Calculated properties

* trigonal Zr₃Ni₈Au [P3m1]: DFT (r2SCAN) density of electronic states at εF 0.72 per eV per atom
* hexagonal Sc₄InSiC₂ [P6̄m2]: DFT (r2SCAN) density of electronic states at εF 0.34 per eV per atom